Simulation summary

bare W(110), H2O adsorbed on a full inhibitor layer of aniline (bound by aniline → C6H6N* + ½ H2; 2.0 per nm²), 1.48 nm² cell
functional: r²SCAN+rVV10
remark: includes a rearrangement of the surface
minimum interatomic distance between O of the adsorbed molecule and W of the substrate surface: 2.38 angstrom
minimum interatomic distance between H of the adsorbed molecule and N of the substrate surface: 1.99 angstrom
maximum relative elongation of the molecule's O–H bonds on adsorption: 3 %
adsorbate net charge from Bader analysis: -0.02 e